Calculated properties

HSE06 run on Au4PdSn3 in Pmm2 (remark: without LO-TO splitting) finished: top zone-centre optical mode = 165 cm^-1
LAK run on NiAs-type IrSb finished: volume = 20.2 Å3/atom
r2SCAN run on AgPt3 in Pmmm (remark: without LO-TO splitting) finished: top zone-centre optical mode = 190 cm^-1
r2SCAN run on YSc3O8 in Cm finished: shortest Sc–neighbor distance in the first coordination shell = 2.053 Å, longest Sc–neighbour distance in the first coordination sphere = 2.303 Å